Computed values

Task: estimate the DFT (r2SCAN) result for interstitial Mo in rutile TiO2 in P42/mnm (remark: the guest may have taken a host atom's site).
Answer: d_min(Mo–O), q = +4 1.82 Å